DFT results

* missing O atom near the interface of amorphous HfO2 with amorphous In3GaZn2O8, layer: amorphous In3GaZn2O8, distance from interface 2: 6.6 Å, bonded atoms: 1 Ga + 1 In + 1 Zn: HSE06 (remark: one site in one model; shallow levels aren't counted; the defect moves or rebonds away from this site; a nearby site is lower; a lower state of another sort isn't counted; a lower structure may be missing) equilibrium trap charge state with E_F at E_v of a-In3GaZn2O8 2 e, stable defect charge for the Fermi level at the bottom of the conduction band of amorphous In3GaZn2O8 0.00 e